HSE06 on r2SCAN geometries run on underdense amorphous InGaZnO4 of density 5.24 g/cm³, O atom (bonded to 2 In and 1 Zn at 1.95 to 2.19 Å), sample 1, generated by quenching, no defect introduced (remark: such values missed their lab check; a learned potential made the glass) finished: nuclear quadrupole coupling constant C_Q of ¹⁷O = 5.05 MHz